First-principles data

Crystal  Space group  Functional  Result
K3La2YS6  C2/m  r²SCAN+rVV10  effective electron mass in the b direction 0.64 m_e; m<sub>n</sub>* at 8° to the bc-plane normal 0.65 m_e; m<sub>e</sub>* at 8° from c 0.72 m_e
FeCrO<sub>2</sub>Cl<sub>2</sub>  Pmm2  r²SCAN+U+rVV10  electron effective mass along a 3.4 m_e; effective electron mass in the b direction 26 m_e
Ba2CaSnTe4  P2/m  r²SCAN+rVV10  effective electron mass in the b direction 0.39 m_e; effective electron mass at 8° to the [101] direction 0.40 m_e; effective electron mass at 8° to the [10−1] direction 0.50 m_e
C<sub>13</sub>H<sub>18</sub>N<sub>2</sub>O  P2<sub>1</sub>  r²SCAN+rVV10  effective electron mass in the b direction 2.1 m_e; m<sub>n</sub>* at 3° to the bc-plane normal 3.8 m_e; m<sub>e</sub>* at 3° from c 12 m_e